DFT results

## tetragonal FeWV₂ [#123]
r²SCAN results
⟨q_Bader⟩(V): 0.77 e
⟨q_Bader⟩(W): -0.82 e
⟨q_Bader⟩(Fe): -0.71 e